Simulation summary

Compound, Symmetry, Method, Result
GeBiSbTe4, I-4m2, PBEsol, formation energy -0.02 eV per atom
MgLaAlO4, I4mm, r2SCAN, computed band gap 3.18 eV
Ni3BGe, I4/mcm, PBE, volume 11.2 Å³ per atom
BaCaTi2O6, P4/mmm, PBE, formation energy -3.09 eV per atom